Simulation summary

According to HSE06 hybrid DFT, tantalum incorporated on the aluminum sublattice in wurtzite aluminium nitride (charge -1, spin 3/2, about Cs symmetry, nucleus: N with 4 Al at 1.85 to 1.91 Å, 3.53 Å from the atom with the most spin) (remark: sensitive to the k-mesh) has a ¹⁴N isotropic hyperfine coupling constant of 12.1 MHz, a dipolar hyperfine coupling T of ¹⁴N (A∥ = A_iso + 2T) of 0.90 MHz, a ¹⁴N nuclear quadrupole coupling constant of -0.28 MHz, an asymmetry parameter of the electric-field-gradient (EFG) tensor of 0.20, a net unpaired spin inside the atomic Voronoi polyhedron of 0.076 electrons and a Ns↑ − Ns↓ in the atom's PAW sphere of 0.012 electrons.
At the PBEsol on HSE06 geometries level, the boron vacancy next to carbon incorporated on the nitrogen sublattice in c-boron nitride (charge -1, spin 1/2, about Cs symmetry, nucleus: N with 4 B at 1.56 to 1.59 Å, 2.48 Å from the atom with the most spin, mean of 2 alike) shows a ¹⁴N isotropic hyperfine coupling constant of 4.82 MHz, a dipolar hyperfine coupling T of ¹⁴N (A∥ = A_iso + 2T) of 2.00 MHz, a ¹⁴N nuclear quadrupole coupling constant of 0.06 MHz and a net unpaired spin inside the atomic Voronoi polyhedron of 0.032 electrons.
At the PBEsol on HSE06 geometries level, scandium incorporated on the silicon sublattice in β-trisilicon tetranitride (charge 0, spin 1/2, about Cs symmetry, nucleus: N with 3 Si at 1.75 to 1.77 Å, 2.83 Å from the atom with the most spin, mean of 2 alike) shows a ¹⁴N isotropic hyperfine coupling constant of 4.57 MHz, a dipolar hyperfine coupling T of ¹⁴N (A∥ = A_iso + 2T) of 5.02 MHz, a ¹⁴N nuclear quadrupole coupling constant of -1.32 MHz and a net unpaired spin inside the atomic Voronoi polyhedron of 0.097 electrons.
According to PBEsol on HSE06 geometries, manganese incorporated on the gallium sublattice next to indium incorporated on the gallium sublattice in wurtzite gallium(III) nitride (space group P6₃mc, #186) (charge +1, spin 3/2, about C1 symmetry, nucleus: N with 1 Mn at 1.88 Å and 3 Ga at 1.99 to 2.01 Å, 1.88 Å from the atom with the most spin) has a ¹⁴N isotropic hyperfine coupling constant of -1.28 MHz, a dipolar hyperfine coupling T of ¹⁴N (A∥ = A_iso + 2T) of -1.16 MHz, a ¹⁴N nuclear quadrupole coupling constant of 0.77 MHz and a net unpaired spin inside the atomic Voronoi polyhedron of 0.011 electrons.